Simulation summary

Si-for-Al substitution at the Σ5 (310)[001] symmetric tilt grain boundary in IrAl of CsCl type, solute replacing Al at 1.3 Å from the GB plane, coverage of 1 atom per 0.85 nm² | DFT (r2SCAN) (remark: not checked against measurements) | E_seg relative to a substitutional site in bulk IrAl (negative if bound) -0.78 eV